First-principles data

## orthorhombic Rh₇PdMo (space group Imm2)
optB88-vdW results
remark: doubtful: it includes the strain energy of another functional's geometry
energy of mixing from MoPd8 and MoRh8 in the I4/mmm structure: 13.75 meV/atom